DFT results

Crystal  Space group  Case  Method  Remark  Result
trigonal Ti3S2Se4  P3m1, No. 156  -  rVV10  -  lowest q = 0 optical phonon frequency ν_opt (minus sign if imaginary) 24.84 cm⁻¹
rhombohedral CdSb2PbO6  R3, No. 146  -  SevenNet-l3i5 (machine-learned potential)  -  lowest q = 0 optical phonon frequency ν_opt (minus sign if imaginary) 59.31 cm⁻¹
orthorhombic CaAu2GeS4  I222, No. 23  -  HSE06 hybrid DFT  -  lowest q = 0 optical phonon frequency ν_opt (minus sign if imaginary) 40.56 cm⁻¹
trigonal NbTaSi2C4  P3m1, No. 156  -  DFT (PBEsol)  -  lowest q = 0 optical phonon frequency ν_opt (minus sign if imaginary) 74.89 cm⁻¹
hexagonal Ti3AlN2  P63/mmc, No. 194  -  DFT (PBEsol)  -  lowest q = 0 optical phonon frequency ν_opt (minus sign if imaginary) 83.95 cm⁻¹; e-ph resistivity at 300 K (I ∥ ab) 51.14 micro-ohm cm; phonon-induced electrical resistivity in the c direction at 300 K 60.34 micro-ohm cm; electron-phonon coupling strength λ 0.428; electron mean free path at 300 K 4.062 nm
orthorhombic Ba2Au3Ga  Pmm2, No. 25  -  HSE06 hybrid DFT  -  lowest q = 0 optical phonon frequency ν_opt (minus sign if imaginary) 48.74 cm⁻¹
Ag3Au3O4  R-3m  -  DFT (PBEsol)  -  lowest q = 0 optical phonon frequency ν_opt (minus sign if imaginary) 59.02 cm⁻¹
Ga2TeS  P63mc  at 2 GPa  r2SCAN+D3(BJ)  -  lowest q = 0 optical phonon frequency ν_opt (minus sign if imaginary) 24.40 cm⁻¹
La2Co4Sb3As  Amm2  -  MACE-MPA-0 (machine-learned potential)  -  lowest q = 0 optical phonon frequency ν_opt (minus sign if imaginary) 40.28 cm⁻¹
rhombohedral Ir4P4Te3S  R3, No. 146  +1.5% biaxial strain parallel to (0001)  MACE-MPA-0 (machine-learned potential)  -  lowest q = 0 optical phonon frequency ν_opt (minus sign if imaginary) 97.15 cm⁻¹
cubic Mg2AgSb  Fm-3m, No. 225  -  DFT (PBEsol)  -  lowest q = 0 optical phonon frequency ν_opt (minus sign if imaginary) 65.31 cm⁻¹
tetragonal YPt2Zn  P4/mmm, No. 123  -  HSE06 hybrid DFT  -  lowest q = 0 optical phonon frequency ν_opt (minus sign if imaginary) 46.26 cm⁻¹
rhombohedral MgZnO2  R-3m, No. 166  -  DFT (PBEsol)  -  lowest q = 0 optical phonon frequency ν_opt (minus sign if imaginary) 161.8 cm⁻¹; mean high-frequency relative permittivity 4.104; n_∞ (orientational average) 2.026; double refraction (n_e − n_o) -0.019
tetragonal HfAg5  P4/mmm, No. 123  -1% biaxial strain parallel to (001)  DFT (PBEsol)  -  lowest q = 0 optical phonon frequency ν_opt (minus sign if imaginary) 56.53 cm⁻¹
In3BAsSb3  R3m  -  r2SCAN meta-GGA  -  lowest q = 0 optical phonon frequency ν_opt (minus sign if imaginary) 31.14 cm⁻¹
TiNbC2  R3m  on the lattice of TiCrC2  DFT (PBEsol)  -  lowest q = 0 optical phonon frequency ν_opt (minus sign if imaginary) 269.6 cm⁻¹
tetragonal Mg4IrCu  I422, No. 97  -  vdW-DF-cx  -  lowest q = 0 optical phonon frequency ν_opt (minus sign if imaginary) 112.5 cm⁻¹
rhombohedral Hf2ZnN  R-3m, No. 166  -  PET-MAD-S 1.6 (machine-learned potential)  -  lowest q = 0 optical phonon frequency ν_opt (minus sign if imaginary) 106.2 cm⁻¹
orthorhombic La2PdGe  Amm2, No. 38  -  DFT (PBEsol)  -  lowest q = 0 optical phonon frequency ν_opt (minus sign if imaginary) 74.35 cm⁻¹
tetragonal RuCuZn2  P4/mmm, No. 123  -  r2SCAN meta-GGA  -  lowest q = 0 optical phonon frequency ν_opt (minus sign if imaginary) 120.6 cm⁻¹; e-ph resistivity at 300 K (I ∥ ab) 7.130 micro-ohm cm; phonon-induced electrical resistivity in the c direction at 300 K 12.69 micro-ohm cm; electron-phonon coupling strength λ 0.168; electron mean free path at 300 K 16.63 nm
1T-VTe2  -  -4.5% biaxial strain parallel to (0001)  r2SCAN+D3(BJ)  doubtful  lowest q = 0 optical phonon frequency ν_opt (minus sign if imaginary) 74.25 cm⁻¹
rhombohedral CaNiLiGa  R3m, No. 160  same cell size and shape as SrNiLiGa  PET-OMat-S (machine-learned potential)  -  lowest q = 0 optical phonon frequency ν_opt (minus sign if imaginary) 102.5 cm⁻¹
tetragonal BeCdGe2As4  I-4, No. 82  -  DFT (PBEsol)  -  lowest q = 0 optical phonon frequency ν_opt (minus sign if imaginary) 63.73 cm⁻¹
CoNiAg  I4mm  -  DFT (PBEsol)  -  lowest q = 0 optical phonon frequency ν_opt (minus sign if imaginary) 122.5 cm⁻¹
chalcopyrite CuBSe2  -  -4.5% biaxial strain parallel to (100)  r2SCAN meta-GGA  -  lowest q = 0 optical phonon frequency ν_opt (minus sign if imaginary) 61.06 cm⁻¹
tetragonal Sc3Co2Ga  P4/mmm, No. 123  -  HSE06 hybrid DFT  -  lowest q = 0 optical phonon frequency ν_opt (minus sign if imaginary) 117.3 cm⁻¹
monoclinic MgLa2TiO6  C2/m, No. 12  uniaxial [001] strain of +2.4%, laterally clamped  r2SCAN meta-GGA  -  lowest q = 0 optical phonon frequency ν_opt (minus sign if imaginary) 74.58 cm⁻¹; mean high-frequency relative permittivity 4.849; n_∞ (orientational average) 2.202
hexagonal Ni3In2Ge  P6/mmm, No. 191  same cell size and shape as Ni3In2Sn  r2SCAN meta-GGA  -  lowest q = 0 optical phonon frequency ν_opt (minus sign if imaginary) -74.28 cm⁻¹
BiTeF  P3m1  +1.6% uniaxial strain along [11-20], other dimensions held  DFT-LDA  doubtful: it relaxed to a cell whose proportions differ from the given one's by over 8%  lowest q = 0 optical phonon frequency ν_opt (minus sign if imaginary) 95.69 cm⁻¹
tetragonal TaRu5Al4  P4/mmm, No. 123  -  PET-OMat-S (machine-learned potential)  -  lowest q = 0 optical phonon frequency ν_opt (minus sign if imaginary) 65.52 cm⁻¹
cubic MgYCu2  Fm-3m, No. 225  -  DFT-LDA  -  lowest q = 0 optical phonon frequency ν_opt (minus sign if imaginary) 84.64 cm⁻¹
rhombohedral HfTeH2  R-3m, No. 166  -  rVV10  -  lowest q = 0 optical phonon frequency ν_opt (minus sign if imaginary) 35.28 cm⁻¹